| Crystal | System | Method | Remark | Result |
|---|---|---|---|---|
| a-SiO₂ (4.1 OH/nm²) | band of the N-C stretch of CH2 bonded to C and N (mixed with the rock of CH3 bonded to C; C-C stretch of CH3 bonded to C; the lower in wavenumber of 2 such; one mode per cell) at the reacting site before the step (O)2Hf(NEtMe)2* + H2O → (O)2Hf(NEtMe)(OH)* + HNEtMe (earlier: Hf(NEtMe)4 binds at O-H and loses NEtMe as HNEtMe, then the grafted group loses NEtMe as HNEtMe to another O-H), supercell cross-section 1.5 nm² | PBEsol | not checked against measurements; one small patch, and a learned potential made the glass; rough, from few k-points | infrared intensity (per cell, summed over both in-plane directions) 5.2 km/mol |
| Si(100)-(2×1), with one H on each dimer atom | band of the rock of CH2 bonded to two C (mixed with the rock of CH3 bonded to C; one mode per cell) at the reacting site after the step Si-H* + Ru(EtCp)(dmpd) → Si-Ru(EtCp)* + Hdmpd (dmpd = 2,4-dimethylpentadienyl), 1.2 nm² cell | rev-vdW-DF2 | not checked against measurements; the product may have lower forms | infrared intensity (per cell, field normal to the surface) 0.6 km/mol |